β-Si3N4 [P63/m], Se on N's site, on the N site with 3 Si neighbours at a mean 1.74 Å, net spin 1 μB at charge -2 and 0 μB at charge -3 by DD-r²SCAN (remark: it has rearranged away from the named sites; one charge is never the lowest (negative U); such values missed their lab check) -> vertical emission energy if radiative (electron capture at charge -2) 0.70 eV, vertical photoionization energy (electron release from charge -3) 3.31 eV, vertical emission energy if radiative (hole capture at charge -3) 3.64 eV, vertical photoionization energy (hole release from charge -2) 6.25 eV
gaseous COI2, name: diiodooxocarbon by binary-encounter-Bethe (BEB) theory on Hartree-Fock orbitals with an ωB97M-V threshold (remark: not checked against measurements) -> total electron-impact ionization cross section at 10 eV 0.0478 Å², total electron-impact ionization cross section at 12 eV 0.949 Å², total electron-impact ionization cross section at 15 eV 3.11 Å², total electron-impact ionization cross section at 20 eV 5.99 Å², total electron-impact ionization cross section at 30 eV 9.63 Å², total electron-impact ionization cross section at 50 eV 12.1 Å²
methylated a-SiO2 slab modeling SiOCH, bearing 2.8 Si-CH3 groups and 1.4 OH groups per nm², reaction butanal → C4H8O(CH3)* (in which the surface's Si-C bond parts, with what it took from the surface in brackets), 1.45 nm² supercell, gas pressure 10 Pa by transition-state theory on ωB97M-V//r²SCAN+rVV10 (remark: r2SCAN+rVV10 missed its lab check on sticking probabilities; one patch of a glass that a learned potential made; the slab may have a lower form; with estimated vibrations) -> log10 of the net rate per site in s⁻¹, ignoring competing reactions (150 °C) -25.5, log10 of the net rate per site in s⁻¹, ignoring competing reactions (250 °C) -20.8, log10 of the net rate per site in s⁻¹, ignoring competing reactions (350 °C) -17.6, log10 of the net rate per site in s⁻¹, ignoring competing reactions (450 °C) -15.3
Ta(HN(CH3)2)(N(CH3)2)N adsorbed on N-terminated ε-TaN(10-11) by RPBE//rev-vdW-DF2 (remark: the same calculation in rev-vdW-DF2 missed its lab check) -> formation energy (against Ta(s), CH4(g), NH3(g) and H2(g)) 2.35 eV
bare Ru(0001), Cl atom (bonded to Ti, and to 2 Ru of the surface; one of 2 alike) of intact adsorbed TiCl4, coverage 0.99 per nm² by PBEsol ΔSCF on r²SCAN+rVV10 geometries (remark: not checked against measurements) -> core-level Cl 2p3/2 binding-energy shift (relative to Cl bonded to Ti in gaseous TiCl4, after adding the adsorbate-free surface's work function) -1.86 eV
amorphous Al2O3 surface with an OH density of 7.2 nm⁻², inhibitor layer of butylphosphonic acid (bound by BuPO3H2 + OH* → PC4H10O3* + H2O), 1.11 nm² surface unit cell by r²SCAN+rVV10 (remark: this method missed its lab check on layers' densities and losses; one patch of a glass that a learned potential made; the slab has a lower form) -> saturation coverage (until sites run out or further molecules gain over 1.2 eV less than the first) 5.4 molecules per nm²
otherwise H-terminated Si(110), reaction AsH2* + H* → AsH* + H2(g) (elimination from an adsorbed fragment; the group's H leaves with the other site's H) at two bonded surface atoms (Si-AsH2 and Si-H), 1.25 nm² surface cell by RPBE//r²SCAN+rVV10 (remark: not checked against measurements) -> reaction energy (to the separated products, at the best site found) 1.10 eV
the aqueous conversion of [Hf(HPO4)(OH)3(H2O)2]⁻ (distorted octahedral, singlet, ligand bound by 1 phosphoryl O, protonated at phosphoryl O) to [Hf(HPO4)(OH)3(H2O)]⁻ (octahedral, singlet, ligand bound by 2 phosphoryl O, protonated at phosphoryl O), balanced by liquid water; ligand, in any protonation state: phosphate by ωB97M-V/SMD//B3LYP-D4 with no outer waters (remark: not checked against measurements) -> standard Gibbs energy change at 25 °C 2.8 kJ/mol
carborundum (SiC) [P6_3mc], Se on Si's site at the quadruple Shockley stacking fault (4,4) on (0001), 4H stacking, Zhdanov numbers ordered toward the Si-polar face, net charge 0, vs. its bulk k site by HSE06 on r²SCAN geometries (VASP) (remark: not checked against measurements; a lower structure may be missing) -> site energy (0.9 Å from the fault's middle towards the anion face, in hexagonal stacking) 0.208 eV, site energy (1.6 Å from the fault's middle towards the cation face, in cubic stacking) -0.039 eV
amorphous form of InGaZnO4, Ga atom (neighbours O at 1.83, 1.85, 1.86 and 1.87 Å; nearest metal Zn at 3.08 Å; 2.39 Å from the defect) at interstitial H (charge 0; as H on metal; nearest metals Zn at 1.7 Å, Ga at 2.4 Å, In at 2.7 Å, Zn at 2.8 Å and Ga at 2.9 Å) by LAK on r²SCAN geometries (remark: a learned potential made the glass; the structure isn't a minimum in HSE06; this form is never the stable one in HSE06) -> net s spin on the atom (in its PAW sphere) -0.003 electrons, net p spin on the atom (in its PAW sphere) -0.004 electrons, net d spin on the atom (in its PAW sphere) -0.001 electrons
monoclinic hafnium(IV) oxide, silicon-indium pair (Si_Hf–In_Hf), defect charge -1, C1 point symmetry by DFT-r2SCAN -> mean distance from Si to 2 O neighbours (for the defect's Si) 1.647 Å, net spin moment 0 μB
monoclinic gallium sesquioxide, gallium-site chromium (Cr_Ga), charge +1, spin 1, on the Ga site with 6 O at a mean 2.00 Å, about Cs symmetry, nucleus: Ga with 6 O at 1.93 to 2.12 Å, 3.14 Å from the atom with the most spin, mean of 2 alike by PBEsol on HSE06 geometries -> quadrupole coupling eQVzz/h of ⁶⁹Ga 9.83 MHz, net spin on the atom (in its Voronoi cell) 0.003 electrons